Simulation summary

crystal; symmetry; system; method; remark; result
Ba4Sn3Ge9; Cm; -; HSE03; -; average DOS within approximately ±0.4 eV of the Fermi level 0.367 states/eV per atom
tetragonal RhIn2; No. 140; -; MACE-MPA-0 (machine-learned potential); -; ΔHf -0.36 eV/atom
tetragonal RhCd3Cu4; No. 139; -; GGA-PBEsol; without LO-TO splitting; top zone-centre optical mode 204 cm-1
tetragonal FeNiAl2; No. 123; -; r²SCAN; -; "average DOS within approximately ±0.2 eV of the Fermi level 0.470 states/eV per atom; average Fermi velocity 3.736 10⁵ m/s"
tetragonal CePtSi; No. 109; at 4.5 GPa; GGA-PBEsol; -; average DOS within approximately ±0.2 eV of the Fermi level 1.516 states/eV per atom
triclinic C6H8I4Hg2N2; No. 2; -; r2SCAN+D4; -; atomic volume 18.0 Å3/atom
NaLiMgZrSe4; P2/m; -1.5% uniaxial strain along [100]; HSE06; -; average electron effective mass 0.48 m₀
monoclinic CoCu2Sn4; No. 12; -; BEEF-vdW; -; average DOS within approximately ±0.2 eV of the Fermi level 0.369 states/eV per atom
AlBN2; P3m1; -0.75% biaxial strain in the (0001) plane; GGA-PBEsol; -; atomic volume 8.1 Å3/atom
tetragonal RuCoAl2; No. 123; -; LDA+SOC; -; calculated band gap 0.00 eV
Mn2Pd3Ag4Au2; C2/m; spins alternating (001) planes; r2SCAN+rVV10; doubtful: it includes the strain energy of another functional's geometry; energy difference ΔE with respect to the ferromagnetically initialised state 16.90 meV per Mn atom
InAl3P4; Amm2; -; GW (G0W0@LDA); -; calculated Eg (direct) 2.197 eV